Q: What does SCAN give for Zr2SiGe3 (Amm2)?
A: The N(E) within ~0.4 eV of EF is 0.697 states/eV per atom.

Q: What does GGA-PBEsol give for CoPdMnNi (R-3m) (2 + 2 superlattice)?
A: The N(E) within ~0.4 eV of EF is 1.414 states/eV per atom, the electron spin polarization in an energy window around EF is -16.20 % and the highest spin moment of any atom is 1.791 μB.

Q: What does GGA-PBEsol give for orthorhombic Mg2La3Sn (Cmmm)?
A: The N(E) within ~0.4 eV of EF is 0.929 states/eV per atom.

Q: What does GFN1-xTB (tight binding) give for 1T-NbSe2 (P-3m1)?
A: The N(E) within ~0.4 eV of EF is 1.038 states/eV per atom.

Task: estimate the GGA-PBEsol result for orthorhombic BaSrCuO3 (Pmmn) (2 + 2 superlattice).
Answer: N(E) within ~0.4 eV of EF 0.124 states/eV per atom and electron spin polarization in an energy window around EF 7.24 %

Task: estimate the optB88-vdW result for tetragonal SrNiPdGaSi (P4/nmm) (1 + 1 superlattice).
Answer: N(E) within ~0.4 eV of EF 0.563 states/eV per atom

Q: What does TM give for orthorhombic Mo2CoCu (Pmm2)?
A: The N(E) within ~0.4 eV of EF is 0.788 states/eV per atom.

Task: estimate the r2SCAN+rVV10 result for orthorhombic Ta2NiRh (Pmm2) (1 + 1 superlattice).
Answer: N(E) within ~0.4 eV of EF 0.874 states/eV per atom

Q: What does r²SCAN give for Ti2ZnN (P63/mmc)?
A: The N(E) within ~0.4 eV of EF is 0.490 states/eV per atom.

Task: estimate the LAK result for orthorhombic ZrTiSiGe (Pmmm) (1 + 1 superlattice).
Answer: N(E) within ~0.4 eV of EF 0.504 states/eV per atom

Task: estimate the HSE result for tetragonal Y3PSbAs (P4/mmm) (1 + 1 superlattice) (remark: doubtful: the k-mesh, or the interpolation on it, may be too coarse).
Answer: N(E) within ~0.4 eV of EF 0.069 states/eV per atom

Task: estimate the r²SCAN result for orthorhombic Ti4Cu3Ni3 (Cmmm) (1 + 1 superlattice).
Answer: N(E) within ~0.4 eV of EF 0.685 states/eV per atom, electron spin polarization in an energy window around EF 14.28 % and highest spin moment of any atom 0.579 μB

Task: estimate the HSE result for hexagonal AlB2 (P6/mmm).
Answer: N(E) within ~0.4 eV of EF 0.106 states/eV per atom

Q: What does GGA-PBEsol give for trigonal AgLaPt2Al2 (P-3m1)?
A: The N(E) within ~0.4 eV of EF is 0.474 states/eV per atom.

Task: estimate the GGA-PBEsol result for tetragonal Sr2MgZnN (P4/mmm).
Answer: N(E) within ~0.4 eV of EF 0.665 states/eV per atom and highest zone-center phonon frequency of the computed cell 552.7 1/cm

Q: What does GGA-PBEsol give for tetragonal MgPbBi2 (P4/mmm)?
A: The N(E) within ~0.4 eV of EF is 0.523 states/eV per atom.

Q: What does vdW-DF-C09 give for orthorhombic MgPt2Si2 (Cmcm)?
A: The N(E) within ~0.4 eV of EF is 0.262 states/eV per atom.

Task: estimate the GGA-PBEsol result for tetragonal Mn2Fe4SnSi (P4/mmm) (1 + 1 superlattice).
Answer: N(E) within ~0.4 eV of EF 0.887 states/eV per atom, highest spin moment of any atom 2.916 μB, MAE per atom (> 0 for easy axis) -0.036 meV per atom, uniaxial magnetocrystalline anisotropy constant Ku (positive for easy axis) -0.501 MJ/m³ and local orbital moment on the most magnetic species 0.012 μB

Q: What does mBEEF give for cubic Pd2In3Ga (Pn-3m) (remark: doubtful)?
A: The N(E) within ~0.4 eV of EF is 0.327 states/eV per atom.

Task: estimate the GGA-PBEsol result for monoclinic Fe3CuBi2Sb2Te4 (Pm) (1 + 1 superlattice) (remark: not the ground state).
Answer: N(E) within ~0.4 eV of EF 0.884 states/eV per atom, electron spin polarization in an energy window around EF -57.85 % and highest spin moment of any atom 2.441 μB

Q: What does SCAN give for cubic CrIr3 (Pm-3m)?
A: The N(E) within ~0.4 eV of EF is 0.603 states/eV per atom, the electron spin polarization in an energy window around EF is 41.61 % and the highest spin moment of any atom is 2.101 μB.

Task: estimate the r²SCAN result for VPd2 (Immm).
Answer: N(E) within ~0.4 eV of EF 0.798 states/eV per atom, isotropic shear modulus μ (Hill approximation) 81.42 GPa, aggregate Young's modulus Y (VRH) 216.7 GPa, Poisson's ratio (Voigt–Reuss–Hill average) 0.331, polycrystalline P-wave velocity 5.575 km s⁻¹ and polycrystalline transverse sound velocity 2.805 km s⁻¹

Task: estimate the r2SCAN+rVV10 result for rhombohedral TaWRu4In2 (R-3m) (1 + 1 superlattice).
Answer: N(E) within ~0.4 eV of EF 0.817 states/eV per atom

Q: What does rMS-RPBEl give for orthorhombic HfSn2 (Cmcm)?
A: The N(E) within ~0.4 eV of EF is 0.383 states/eV per atom.

Q: What does mBEEF give for L11 PtCu?
A: The N(E) within ~0.4 eV of EF is 0.513 states/eV per atom.

Task: estimate the r2SCAN-L result for orthorhombic VWNi8 (Pmmn) (2 + 2 superlattice) (remark: doubtful: the average over energy may be far from the value at the Fermi level itself, and can even change the other way).
Answer: N(E) within ~0.4 eV of EF 1.391 states/eV per atom

Task: estimate the AM05 result for tetragonal NiPtAuZn (P4/mmm) (1 + 1 superlattice).
Answer: N(E) within ~0.4 eV of EF 0.975 states/eV per atom, electron spin polarization in an energy window around EF -18.10 % and highest spin moment of any atom 0.250 μB

Q: What does DFT-LDA give for tetragonal Mn2AlIn (P4/mmm)?
A: The N(E) within ~0.4 eV of EF is 0.639 states/eV per atom, the electron spin polarization in an energy window around EF is -35.52 % and the highest spin moment of any atom is 2.818 μB.

Q: What does PBEsol+D3(BJ)-ATM give for trigonal TiNbC (P-3m1) (2 + 2 superlattice)?
A: The N(E) within ~0.4 eV of EF is 0.756 states/eV per atom.

Q: What does vdW-DF-cx give for rhombohedral Nb2Cd3Ir3 (R-3m) (1 + 1 superlattice)?
A: The N(E) within ~0.4 eV of EF is 0.762 states/eV per atom.

Task: estimate the optB88-vdW result for tetragonal Y3ZrIr2Rh2 (P4mm) (2 + 2 superlattice).
Answer: N(E) within ~0.4 eV of EF 0.542 states/eV per atom

Task: estimate the BEEF-vdW result for monoclinic Y4PTeSe2 (P2/m).
Answer: N(E) within ~0.4 eV of EF 0.402 states/eV per atom